Task: estimate the r2SCAN result for Fr6H2BrCl3 (space group Cm) (-1.5% biaxial strain in the (100) plane).
Answer: cell length a 26.29 angstrom, b-axis lattice constant 4.868 angstrom, unit-cell parameter c 8.436 angstrom, density ρ 4.958 g/cm3, average nearest-neighbour interatomic distance 3.439 angstrom and d_min(Cl–first shell) 3.536 angstrom